Task: estimate the transition-state theory on optB88-vdW//r2SCAN+rVV10 result for the reaction Ru(tmm)(CO)3 → Ru(tmm)(CO)2* + CO* (Ru(tmm)(CO)3 = tricarbonyl(trimethylenemethane)ruthenium) at a full inhibitor layer of bis(dimethylamino)dimethylsilane (bound by SiMe2(NMe2)2 → SiC6H17N2* + ½ H2; 1.2 per nm²) on bare Pt(111) (1.67 nm² cell, gas at 10 Pa) (remark: not checked against measurements; with estimated vibrations).
Answer: log10 of the net rate per site in s⁻¹, ignoring competing reactions (150 °C) 4.2, log10 of the net rate per site in s⁻¹, ignoring competing reactions (250 °C) 4.2 and log10 of the net rate per site in s⁻¹, ignoring competing reactions (350 °C) 4.1

Task: estimate the transition-state theory on r2SCAN+rVV10 result for the reaction Zr(NMe2)4 → C8H23N4Zr* + H* (by C-H scission; Zr(NMe2)4 = tetrakis(dimethylamido)zirconium) at a full inhibitor layer of butanethiol (bound by BuSH → C4H9S* + ½ H2; 6.1 per nm²), less one molecule per cell, on Cu(111) (clean surface) (1.48 nm² supercell, gas pressure 10 Pa) (remark: not checked against measurements; a product has no bond to the surface, and might desorb; with estimated vibrations).
Answer: log10 of the net rate per site in s⁻¹, ignoring competing reactions (150 °C) -29.6, log10 of the net rate per site in s⁻¹, ignoring competing reactions (250 °C) -24.8 and log10 of the net rate per site in s⁻¹, ignoring competing reactions (350 °C) -21.5

Q: What does transition-state theory on optB88-vdW//r2SCAN+rVV10 give for the reaction [CHO2]* + MoCl5 → Cl* + [CHO2]MoCl4 at a full inhibitor layer of HCOOH (bound by HCOOH + OH* → CHO2* + H2O; 4.1 per nm²) on a-SiO2 with an OH site density of 4.1 sites/nm² (1.45 nm² supercell, gas pressure 10 Pa) (remark: not checked against measurements; an unconfirmed saddle; one patch of a glass that a learned potential made; the slab has a lower form; with estimated vibrations)?
A: The log10 of the net rate per site in s⁻¹, ignoring competing reactions (250 °C) is -2.0, the log10 of the net rate per site in s⁻¹, ignoring competing reactions (400 °C) is -1.7 and the log10 of the net rate per site in s⁻¹, ignoring competing reactions (550 °C) is -1.5.

Q: What does transition-state theory on optB88-vdW//r2SCAN+rVV10 give for the reaction Mo(cht)(CO)3 → C10H7MoO3* + H* (by C-H scission; Mo(cht)(CO)3 = tricarbonyl(cycloheptatriene)molybdenum) at a full inhibitor layer of trimethoxy(propyl)silane (bound by Si(nPr)(OMe)3 → SiC5H13O2* + CH2O* + ½ H2; 2.0 per nm²), less one molecule per cell, on W(110) (clean surface) (1.48 nm² supercell, gas pressure 10 Pa) (remark: not checked against measurements; assumes that the H is carried off; the reference layer relaxed to a lower form; with estimated vibrations)?
A: The log10 of the net rate per site in s⁻¹, ignoring competing reactions (150 °C) is -3.6, the log10 of the net rate per site in s⁻¹, ignoring competing reactions (250 °C) is -0.4 and the log10 of the net rate per site in s⁻¹, ignoring competing reactions (350 °C) is 1.8.

Task: estimate the transition-state theory on HSE06-D3(BJ)//r2SCAN+rVV10 result for the reaction O-H* + HfCp2Cl2 → O-Hf(C5H5)Cl2* + CpH (HfCp2Cl2 = dichlorobis(cyclopentadienyl)hafnium) on model native oxide of W: a-WO3, 4.1 OH nm⁻² (1.46 nm² supercell, gas pressure 10 Pa) (remark: r2SCAN+rVV10 missed its lab check on sticking probabilities; a lower path may exist; one patch of a glass that a learned potential made; with estimated vibrations).
Answer: log10 of the net rate per site in s⁻¹, ignoring competing reactions (150 °C) -4.7, log10 of the net rate per site in s⁻¹, ignoring competing reactions (250 °C) -4.0, log10 of the net rate per site in s⁻¹, ignoring competing reactions (350 °C) -3.7 and log10 of the net rate per site in s⁻¹, ignoring competing reactions (450 °C) -3.5

Task: estimate the transition-state theory on HSE06-D3(BJ)//r2SCAN+rVV10 result for the reaction O-H* + HfCl4 → O-HfCl3* + HCl at a full inhibitor layer of (dimethylamino)trimethylsilane (bound by SiMe3(NMe2) + H* → SiC3H9* + C2H7N; 2.7 per nm²) on amorphous MoO3 slab with a surface OH density of 4.1 per nm², modeling the native oxide on molybdenum (1.46 nm² supercell, gas pressure 10 Pa) (remark: not checked against measurements; a surface atom is drawn up, over an unknown barrier; from a constrained structure, not a true saddle; one patch of a glass that a learned potential made; the products lie above the transition state; with estimated vibrations).
Answer: log10 of the net rate per site in s⁻¹, ignoring competing reactions (150 °C) 2.0, log10 of the net rate per site in s⁻¹, ignoring competing reactions (250 °C) 2.1 and log10 of the net rate per site in s⁻¹, ignoring competing reactions (350 °C) 2.1

Q: What does transition-state theory on optB88-vdW//r2SCAN+rVV10 give for the reaction [C5H7O2]* + WF6 → F* + [C5H7O2]WF5 at a full inhibitor layer of acetylacetone (enol) (bound by Hacac + NH2* → C5H7O2* + NH3; 3.4 per nm²) on amorphous Si3N4 with 4.3 NH2 and 4.3 NH per nm² (1.16 nm² cell, gas at 10 Pa) (remark: not checked against measurements; a higher saddle may lie on the way; an unconfirmed saddle; its edge-sharing tetrahedra may be unusually reactive; one patch of a glass that a learned potential made; the slab has a lower form; with estimated vibrations)?
A: The log10 of the net rate per site in s⁻¹, ignoring competing reactions (250 °C) is -25.1, the log10 of the net rate per site in s⁻¹, ignoring competing reactions (400 °C) is -19.3 and the log10 of the net rate per site in s⁻¹, ignoring competing reactions (550 °C) is -15.6.

Task: estimate the transition-state theory on optB88-vdW//r2SCAN+rVV10 result for the reaction Si(nPr)(OMe)3 → Si(nPr)(OMe)2* + OMe* (Si(nPr)(OMe)3 = trimethoxy(propyl)silane) on clean (001) surface of C54-type TiSi2 (1.57 nm² supercell, gas pressure 10 Pa) (remark: r2SCAN+rVV10 missed its lab check on sticking probabilities; a lower, reacted state exists; includes a rearrangement of the surface; other bonds change too; the product can fall back, so it assumes a further step that takes 1 s; the slab has a lower form).
Answer: log10 of the net rate per site in s⁻¹, ignoring competing reactions (150 °C) 1.2, log10 of the net rate per site in s⁻¹, ignoring competing reactions (250 °C) 1.1, log10 of the net rate per site in s⁻¹, ignoring competing reactions (350 °C) 0.9 and log10 of the net rate per site in s⁻¹, ignoring competing reactions (450 °C) -0.9

Task: estimate the transition-state theory on optB88-vdW//r2SCAN+rVV10 result for the reaction iPrOH → OiPr* + H* (by O-H scission; iPrOH = isopropanol) on Mo(110) (clean surface) (1.12 nm² supercell, gas pressure 10 Pa) (remark: r2SCAN+rVV10 missed its lab check on sticking probabilities).
Answer: log10 of the net rate per site in s⁻¹, ignoring competing reactions (150 °C) 4.5, log10 of the net rate per site in s⁻¹, ignoring competing reactions (250 °C) 4.5, log10 of the net rate per site in s⁻¹, ignoring competing reactions (350 °C) 4.4 and log10 of the net rate per site in s⁻¹, ignoring competing reactions (450 °C) 4.4

Q: What does transition-state theory on ωB97M-V//r2SCAN+rVV10 give for the reaction Ru(tmm)(CO)3 → Ru(tmm)(CO)2* + CO (Ru(tmm)(CO)3 = tricarbonyl(trimethylenemethane)ruthenium) at a full inhibitor layer of butanethiol (bound by BuSH + OH* → C4H9S* + H2O; 3.0 per nm²), less one molecule per cell, on hydroxylated m-ZrO2(-111) slab carrying 4.5 bridging OH per nm² (1.33 nm² supercell, gas pressure 10 Pa) (remark: not checked against measurements; from a constrained structure, not a true saddle; other bonds change too; the constraint may raise the top; with estimated vibrations)?
A: The log10 of the net rate per site in s⁻¹, ignoring competing reactions (150 °C) is -10.3, the log10 of the net rate per site in s⁻¹, ignoring competing reactions (250 °C) is -8.5 and the log10 of the net rate per site in s⁻¹, ignoring competing reactions (350 °C) is -7.2.

Q: What does transition-state theory on HSE06-D3(BJ)//r2SCAN+rVV10 give for the reaction CF3COOH → O2CCF3* + H* on amorphous HfO2 with 6.7 OH per nm² (1.19 nm² cell, gas at 10 Pa) (remark: r2SCAN+rVV10 missed its lab check on sticking probabilities; no saddle was found; one patch of a glass that a learned potential made; other bonds change too; the product can fall back, so it assumes a further step that takes 1 s)?
A: The log10 of the net rate per site in s⁻¹, ignoring competing reactions (150 °C) is 4.4, the log10 of the net rate per site in s⁻¹, ignoring competing reactions (250 °C) is 1.8, the log10 of the net rate per site in s⁻¹, ignoring competing reactions (350 °C) is -0.7 and the log10 of the net rate per site in s⁻¹, ignoring competing reactions (450 °C) is -2.5.

Q: What does transition-state theory on r2SCAN+rVV10 give for the reaction [CH3S]* + MoO2Cl2 → Cl* + [CH3S]MoO2Cl at a full inhibitor layer of methanethiol (bound by MeSH + OH* → CH3S* + H2O; 4.5 per nm²) on a-Al2O3 with an OH site density of 7.2 sites/nm² (1.11 nm² supercell, gas pressure 10 Pa) (remark: not checked against measurements; an unconfirmed saddle; one patch of a glass that a learned potential made; the slab has a lower form; with estimated vibrations)?
A: The log10 of the net rate per site in s⁻¹, ignoring competing reactions (250 °C) is 1.4, the log10 of the net rate per site in s⁻¹, ignoring competing reactions (400 °C) is 1.0 and the log10 of the net rate per site in s⁻¹, ignoring competing reactions (550 °C) is 0.8.